Task: estimate the r2SCAN result for Y2SSe2 (C2/m) (remark: doubtful).
Answer: average electron effective mass 0.43 m₀

Task: estimate the SCAN result for Cs2Al2P2S (C2/m).
Answer: average electron effective mass 0.41 m₀

Q: What does r2SCAN give for the potassium bismuth zirconium oxide KBiZr2O6 (P4mm)?
A: The average electron effective mass is 1.42 m₀.

Q: What does r2SCAN give for the gallium aluminum antimonide Ga5Al3Sb8 (P3m1)?
A: The average electron effective mass is 0.08 m₀.

Task: estimate the r2SCAN result for Ba2HFCl2 (P-4m2).
Answer: average electron effective mass 0.59 m₀

Q: What does r2SCAN+D3(BJ) give for CAl4Cl6O (R3m)?
A: The average electron effective mass is 1.49 m₀.

Q: What does r2SCAN give for ScInAl2N4 (C2/m)?
A: The average electron effective mass is 0.61 m₀.

Q: What does PBEsol give for Sr2PdPtH8 (C2/m)?
A: The average electron effective mass is 0.29 m₀.

Q: What does LDA give for B2PN (I-42d)?
A: The average electron effective mass is 0.33 m₀.

Q: What does TASK give for the calcium tungsten oxide Ca2WO5 (C2) (remark: doubtful)?
A: The average electron effective mass is 2.90 m₀.

Q: What does LDA give for Al3Y2GaN6 (P-6m2)?
A: The average electron effective mass is 0.21 m₀.

Task: estimate the r2SCAN+rVV10 result for the potassium lithium selenide KLiSe (Pnma).
Answer: average electron effective mass 0.29 m₀

Q: What does r2SCAN give for K3H2Br (P-3m1)?
A: The average electron effective mass is 0.49 m₀.

Q: What does r2SCAN+D3(BJ) give for the barium calcium sulfide Ba3CaS4 (P4/mmm)?
A: The average electron effective mass is 0.46 m₀.

Task: estimate the LDA result for LiScRhSb (F-43m).
Answer: average electron effective mass 0.54 m₀

Q: What does r2SCAN+D3(BJ) give for CaB2ZrS3O3 (P1)?
A: The average electron effective mass is 1.71 m₀.

Q: What does optB88-vdW give for KMg4Sb3 (R-3m) (remark: doubtful)?
A: The average electron effective mass is 0.30 m₀.

Q: What does r2SCAN+rVV10 give for ZnCd3As4P4 (P1)?
A: The average electron effective mass is 0.25 m₀.

Q: What does r2SCAN+rVV10 give for AlPTe3Se (P1)?
A: The average electron effective mass is 0.44 m₀.

Task: estimate the PBEsol result for KScIn2Br6 (R3) (remark: doubtful).
Answer: average electron effective mass 2.67 m₀

Task: estimate the LDA result for Cs2Rb2KNa3S4 (Fmm2).
Answer: average electron effective mass 0.27 m₀

Task: estimate the TASK result for the cesium zinc antimonide CsZnSb (R3m).
Answer: average electron effective mass 0.09 m₀

Q: What does PBEsol give for CuHg2BS4 (I-4) (remark: doubtful: the gap is so narrow that the bands may be inverted)?
A: The average electron effective mass is 0.07 m₀.

Q: What does HSE06 give for the lanthanum lutetium bismuth oxide La3Lu3Bi2O6 (Cm) (remark: doubtful)?
A: The average electron effective mass is 2.20 m₀.

Task: estimate the r2SCAN result for the barium cadmium lead sulfide BaCd2Pb3S6 (C2/m).
Answer: average electron effective mass 0.26 m₀

Q: What does LDA give for KRb3Br3ClF4 (Amm2)?
A: The average electron effective mass is 1.02 m₀.

Task: estimate the HSE06 result for ScInTeS5 (P1).
Answer: average electron effective mass 1.36 m₀

Task: estimate the r2SCAN result for MgAlPSe (R3m).
Answer: average electron effective mass 0.38 m₀

Q: What does PBEsol+D3(BJ) give for In3Ga3S3TeSe2 (P31m) (remark: doubtful: the gap is so narrow that the bands may be inverted)?
A: The average electron effective mass is 0.09 m₀.

Q: What does r2SCAN give for Ag3TaS3Se (R3m)?
A: The average electron effective mass is 0.52 m₀.

Task: estimate the r2SCAN result for the cesium rubidium silver antimonide Cs3Rb2AgSb2 (R-3m).
Answer: average electron effective mass 0.21 m₀

Task: estimate the PBEsol result for the potassium rubidium thallium iodide KRbTlI3 (C2/c) (remark: doubtful).
Answer: average electron effective mass 0.41 m₀